DFT results

When one Ca atom on free-standing graphene with a 555-777 divacancy is calculated with r²SCAN+rVV10 (remark: this method missed its lab check), the binding energy at the most stable site, relative to the free atom (positive = bound) is 3.37 eV, the energy of the transition state for crossing the sheet, with the free atom as zero is 5.15 eV, the adsorption energy at the most stable site relative to bulk Ca, negative if more stable than the bulk is -1.13 eV, the energy of the penetration transition state referenced to bulk Ca is 7.38 eV, the most favorable site energy, adatom on the perfect sheet as reference is -2.18 eV and the relative energy of the pass-through transition state (zero: adatom on pristine sheet) is 6.34 eV. We ran rev-vdW-DF2//r²SCAN+rVV10 on the reaction O-H* + HfCl4 → O-HfCl3* + HCl at a full inhibitor layer of 2,2,6,6-tetramethyl-3,5-heptanedione (enol) (bound by Hthd + OH* → C11H19O2* + H2O; 1.4 per nm²) on amorphous SiO$_2$ with 4.1 OH/nm² (1.45 nm² cell) (remark: not checked against measurements; a higher saddle may lie on the way; an unconfirmed saddle; one patch of a glass that a learned potential made; the reference layer relaxed to a lower form; the slab has a lower form) and found that its transition-state energy referenced to the reactants at infinite separation is -0.18 eV, its E$_a$ from the adsorbed state is 0.64 eV and its ΔE‡ shift of the TS level by the inhibitor (inhibited − uninhibited, best site on each) is 0.28 eV. We ran a mean-field microkinetic model on rev-vdW-DF2 (worse than guessing on published processes) on thermal ALD of IrSi on Si-terminated IrSi(011) (axes b < a < c) from Ir(C2H4)2Cp, then SiH4 (doses: 10 Pa for 2 s then 100 Pa for 10 s, with 5 s purges) (remark: this model missed its lab check; growth from the precursor alone may be false; the model has no sink for the precursor's carbon, so any that stays limits growth; self-limited growth, off the film's composition, with solid SiC favoured) and found that its net growth per cycle of iridium at a deposition temperature of 300 °C is 1.4 atoms/nm² and its net growth per cycle of silicon at a deposition temperature of 300 °C is 2.4 atoms/nm². When a random atom in amorphous In-Ga-Zn oxide (In:Ga:Zn = 1:1:2) (defect-free) is calculated with HSE06 ΔSCF on r²SCAN geometries (remark: not checked against measurements; a learned potential made the glass), the O 1s core-level shift (CLS) averaged over 48 sites and referenced to the mean O binding energy in the defect-free film is -0.04 eV, the E$_b$(O 1s, lowest of 48 sites) − E$_b$(O 1s, defect-free film mean) is -1.00 eV, the XPS binding-energy shift of O 1s from the oxygen average in the defect-free film (highest value among 48 sites) is 1.54 eV, the 1σ spread of the O 1s core-level binding-energy shift over 48 sites is 0.45 eV, the O 1s XPS binding energy shift from the oxygen average of the defect-free film, mean of the 4 sites coordinated to 2 Ga and 1 Zn is 0.32 eV and the O 1s XPS binding energy shift from the oxygen average of the defect-free film, mean of the 4 sites coordinated to 1 Ga and 2 Zn is -0.19 eV.